RPBE on r²SCAN+rVV10 geometries run on one Cr adatom on free-standing monolayer 1H-MoS2 with one Mo replaced by Re (remark: the same calculation in r2SCAN+rVV10 missed its lab check; the top is a crossing of two electronic states) finished: transition-state energy for penetration relative to the free atom = 0.63 eV, energy relative to an adatom on the pristine sheet at the transition state for passing through = 1.46 eV
rev-vdW-DF2//r²SCAN+rVV10 run on clean molybdenum (110) surface, reaction [C2H5O]* + Mo(cht)(CO)3 → [C2H5O]Mo(cht)(CO)2* + CO (Mo(cht)(CO)3 = tricarbonyl(cycloheptatriene)molybdenum) at a full inhibitor layer of ethanol (bound by EtOH → C2H5O* + ½ H2; 5.9 per nm²), less one molecule per cell,, simulation cell cross-section 1.54 nm² (remark: not checked against measurements; the reference layer relaxed to a lower form; the separated products may be too high) finished: reaction energy including product desorption, relative to the separated reactants = 1.19 eV
B2GP-PLYP-D3(BJ)//ωB97X-D3(BJ) run on the gas-phase dissociative ionization e⁻ + Hf(NMe2)3(OH) → Hf(NMe2)3 + OH⁺ + 2 e⁻ (remark: not checked against measurements) finished: thermochemical threshold at 0 K = 18.75 eV
r²SCAN+rVV10 run on unsupported 6-cation-layer ZrO2 (100) slab cleaved from the antipolar Pbca phase, reference cell for hkl: 10.1 × 5.3 × 5.1 Å, adsorbate loading per face: 2 HF per 27 Å² (remark: not checked against measurements; sensitive to the arrangement of H; the k-mesh can miss a band edge) finished: average ionization potential of the two surfaces = 8.05 eV, mean of the top- and bottom-surface EAs = 3.57 eV, theoretical energy band gap (counting any surface states) = 4.48 eV
HSE06 on r²SCAN geometries run on amorphous indium gallium oxide with an atomic In:Ga ratio of 3:1, O vacancy holding one H (charge 0; as H on metal; the missing O was bonded to 4 In; nearest metals In at 1.9 Å, In at 2.0 Å, In at 2.4 Å, In at 3.8 Å and In at 3.8 Å) (remark: not checked against measurements; a learned potential made the glass; it may ionize in a larger cell; this form is never the stable one in HSE06) finished: rms EPR linewidth ΔB_rms (whole pattern, In, Ga and H hyperfine structure) = 462.7 mT, standard deviation of the full EPR spectrum due to In, Ga and H hyperfine splittings excluding the largest-contributing nucleus = 62.8 mT, spin participation ratio (as a fraction of a cell of about 180 atoms) = 0.042
harmonic transition-state theory on RPBE//rev-vdW-DF2 run on Si3H8_ads → SiH3SiHSiH3_ads + H_ads on silicon-terminated NiSi2(111) (remark: the reactant is unbound in this method, so this means little) finished: decadic logarithm of the forward rate coefficient in s⁻¹ at 200 °C = 6.8, decadic logarithm of the forward rate coefficient in s⁻¹ at 300 °C = 7.8, decadic logarithm of the forward rate coefficient in s⁻¹ at 400 °C = 8.5
r²SCAN with HSE06 band edges run on zinc-blende aluminum monophosphide (F-43m), H_i finished: most positive stable charge = 1 e, lowest value of q among the stable charge states = -1 e
B2GP-PLYP-D3(BJ)//ωB97X-D3(BJ) run on gas-phase dissociation Mo(EtCp)(CO)2(NO) → Mo(EtCp)(CO)(NO) + CO (remark: not checked against measurements) finished: bond dissociation energy D_0 = 2.29 eV
r²SCAN+rVV10 run on monolayer SnS in the SnS-type structure, uniform polarization reversal at fixed lattice, at the transition state (remark: not checked against measurements) finished: shortest tin–sulfur distance for 5-coordinate tin = 2.54 Å, largest Sn–S interatomic distance for Sn with 5 neighbours = 3.23 Å
r²SCAN+rVV10//rev-vdW-DF2 run on CH2NH* decomposition to CHNH* + H* over Mo/N-terminated β-Mo2N(001) (remark: not checked against measurements) finished: reaction energy at infinite separation of the adsorbed species = 0.03 eV
optB88-vdW//r²SCAN+rVV10 run on amorphous WO3 with an OH density of 4.1 nm⁻², as a model of native W oxide, MoCl5 adsorbed on a full inhibitor layer of (dimethylamino)trimethylsilane (bound by SiMe3(NMe2) + H* → SiC3H9* + C2H7N; 2.7 per nm²), simulation cell cross-section 1.46 nm² (remark: not checked against measurements; one patch of a glass that a learned potential made) finished: molecular adsorption energy (negative if bound) = -0.64 eV
HSE06-D3(BJ)//r²SCAN+rVV10 run on a-SiO2 at a surface coverage of 4.1 OH/nm², reaction O-H* + SiHCl3 → O-SiCl3* + H2 (first ligand exchange), slab area 1.45 nm² per cell (remark: r2SCAN+rVV10 missed its lab check on barriers; one patch of a glass that a learned potential made) finished: E(TS) − E(adsorbed reactants) = 1.37 eV, transition-state energy relative to the separated reactants = 0.58 eV, Ea,rev (from adsorbed products) = 1.71 eV, effective barrier with desorption included (largest climb from any state to a later one along the reaction path) = 1.37 eV
HSE run on rutile (titanium(IV) oxide), Ni_i (remark: a lower state may be missing; this method missed its lab check on levels) finished: PL band width W(300 K) for electron capture by the +3 state = 0.71 eV
r²SCAN with semicore states run on InGaZnO4 in a low-density amorphous state at 4.75 g/cm³, O atom (bonded to 1 In, 1 Ga and 1 Zn at 1.81 to 2.14 Å), quenched structure 4, no defects (remark: such values missed their lab check; a learned potential made the glass) finished: ¹⁷O QCC (C_Q) = 5.50 MHz
rev-vdW-DF2//r²SCAN+rVV10 run on clean ruthenium (0001) surface, reaction [C5H5N]* + Ru(PhEt)(Et-chd) → [C5H5N]Ru(PhEt)* + Et-chd (Ru(PhEt)(Et-chd) = (1-ethyl-1,4-cyclohexadiene)(ethylbenzene)ruthenium) at a full inhibitor layer of pyridine (bound by pyridine → pyridine*; 2.5 per nm²), less one molecule per cell,, simulation cell cross-section 1.57 nm² (remark: not checked against measurements; from a constrained structure, not a true saddle; its electronic state is in doubt) finished: transition-state energy relative to the separated reactants = 0.87 eV, ETS − EIS, with the adsorbed state as initial state (IS) = 2.21 eV
PBEsol ΔSCF on r²SCAN+rVV10 geometries run on bare C54-phase TiSi2(001), Cl atom (bonded to Ti of the surface) of reacted TiCl4 (split into Cl3Ti (on Si and Ti) and Cl (on Ti)), at a coverage of 0.64/nm² (remark: its lab check passed, but had no case like this; the thin slab distorts; the surface is metastable, as it has a lower form; other products may be lower) finished: Cl 2p3/2 BE (vs. EF, one-point calibration to experiment) = 198.13 eV